ordered Sn$_{0.25}$Ge$_{0.5}$Si$_{0.25}$O$_{2}$ (#10); rigid-ion Morse (force field); average volume per atom: 9.7 Å³ per atom